With r2SCAN, we obtain for ordered VW0.5Mo0.5 (space group No. 225) a density of states within about 0.2 eV of the Fermi level of 0.733 states/eV per atom and a mean Fermi velocity of 6.022 10⁵ m/s.
In experiments on unstrained NaFeO2 (β, Pna21), the ordered moment is 4.2 μB (for Fe, 290 K). Calculations on NaFeO2 (space group No. 12) (ε_biax = +0.8% in the (100) plane) with r2SCAN yield a largest spin moment on one atom of 4.083 μB.
As measured, unstrained Ta2O5 (phase not stated) has a band gap of 4.0 eV. With r2SCAN, we obtain for B-Ta2O5 (space group No. 15) (ε_biax = +2.4% in the (001) plane) a calculated band gap of 3.44 eV.
With LDA, we obtain for PbSnO2 (space group No. 28) (ε_biax = -1% in the (001) plane) a volume of 17.2 Å³/atom.